DFT results

- Pd3Al (I4/mcm): TM density of states N(E) averaged over approximately EF ± 0.4 eV 0.586 states/eV per atom
- TaRhNiZn (I-4m2), (1 0 0)-oriented surface, 5.8 Å film: r2SCAN+rVV10 surface energy σ 2.77 J m-2
- PtIn2 (Fm-3m), Ga substituting for In, 6.25% Ga: optB88-vdW density of states N(E) averaged over approximately EF ± 0.4 eV 0.423 states/eV per atom
- Cs2TaBrI5 (I4mm), Te replacing Br (TeBr), 1 in 4: r²SCAN substitution energy E_sub 0.98 eV
- MgPb6S7 (P-1), P replacing S (PS) (site 4 of 4), 1 in 14: PET-OMAD-S (machine-learned potential) substitution energy E_sub 1.74 eV
- MgAgCu2 (I-4m2), (1 0 0)-oriented surface, 3.8 Å film: DFT-LDA density of states N(E) averaged over approximately EF ± 0.2 eV 0.402 states/eV per atom
- Ba2Pt3ZnSi4 (C222), La replacing Ba (LaBa), 1 in 6: GGA-PBEsol substitution energy E_sub -1.44 eV
- SrNi4In2 (I4/mcm), (1 0 1)-oriented surface, 11.0 Å film: HSE calculated band-gap energy 0.00 eV
- Rb4NiO4 (C2/m), (0 1 0)-oriented surface, 12.7 Å film: HISS calculated band-gap energy 1.20 eV
- Cs2TeO2F4 (C2/m), (0 1 0)-oriented surface, 9.4 Å film: HSE12s E_vac − E_VBM 7.67 eV
- anti-ThCr2Si2-type La2BiO2, neutral missing Bi atom (VBi), 25-atom cell: GGA-PBEsol density of states N(E) averaged over approximately EF ± 0.4 eV 0.217 states/eV per atom
- CsHgFCl2 (P21/m), (0 1 0)-oriented surface, 11.2 Å film: HSE E_vac − E_VBM 7.11 eV
- Sr2AsI (R-3m): GGA-PBEsol calculated band-gap energy 1.34 eV
- Ta2VRh (P42/mmc), Sc substituting for Ta, 1 in 16: PET-OMat-S (machine-learned potential) substitution energy E_sub 0.50 eV
- BeZn3SeTe3 (Cm): SevenNet-l3i5 (machine-learned potential) formation energy -0.48 eV per atom
- Sc4HfZr3Ir4Co4 (P-43m): PET-OMat-S (machine-learned potential) transverse acoustic velocity vT in polycrystalline form 2.462 km/s, Debye characteristic temperature from elastic data 320.6 K